compound  space group  theory  mixing energy relative to Mg<sub>5</sub>CdS<sub>3</sub>Se<sub>3</sub> and Mg<sub>5</sub>CdTe<sub>3</sub>Se<sub>3</sub> in the Pmm2 structure [meV/atom]
orthorhombic Cd1 Mg5 S2 Se3 Te1  Pmm2  HSE06 hybrid DFT  22.36